Simulation summary

Compound & Symmetry & Method & Density of states within about 0.2 eV of the Fermi level [states/eV per atom] \\
\hline
ordered Hf0.5Zr0.5C & R-3m & DFT-PBE & 0.146 \\